compound; space group; method; magnetic moment [μB/atom]
Ag₁₆InB₁₅Se₃₂; I4̄; r2SCANh; 0.0
SnSi₃₁O₆₄; C2; DFT-r2SCAN; 0.0